According to binary-encounter-Bethe (BEB) theory on G0W0 levels//ωB97X-D3(BJ), gaseous TiH2F (name: fluorodihydridotitanium) (remark: not checked against measurements; an electronic state is unsure) has an electron-impact ionization rate coefficient (Maxwellian electrons, kT = 2 eV) of 1.6e-16 m³/s, an electron-impact ionization rate coefficient (Maxwellian electrons, kT = 3 eV) of 1.3e-15 m³/s, an electron-impact ionization rate coefficient (Maxwellian electrons, kT = 5 eV) of 8.3e-15 m³/s and an electron-impact ionization rate coefficient (Maxwellian electrons, kT = 10 eV) of 4.1e-14 m³/s.

At the optB88-vdW//rev-vdW-DF2 level, *CH3CH2I → *CH3CHI + *H on Ru(0001) predosed with oxygen to 9.8 atoms nm⁻² (1.02 nm² cell) (remark: the same calculation in rev-vdW-DF2 missed its lab check on clean surfaces' barriers; the layer rearranges into a higher form than its reference, and a lower one may exist; the clean surface's value is doubtful) shows an energy of the transition state less that on the clean surface, both relative to the gas of 1.33 eV.

At the HSE06 on r²SCAN geometries level, C-site B at an a-type TED in hexagonal SiC (silicon carbide) in P63mc (4H polytype, Burgers vector 1/3⟨11-20⟩, line along [0001], glide plane (1-100), lowest core structure found, one defect per 10.1 Å of line) (remark: not checked against measurements) shows a transition level above the bulk valence band (0/-1, at the core) of 1.68 eV.

At the DFT-PBEsol level, the band of the antisymmetric C-H stretch of CH3 bonded to C (one mode per cell) at the reacting site before the step Et* → CH2=CH2* + H* (earlier: Et is adsorbed alone) on Mo(110) (clean) (1.1 nm² cell) (remark: such values missed their lab check in r2SCAN+rVV10) shows a harmonic wavenumber of 3055 cm-1.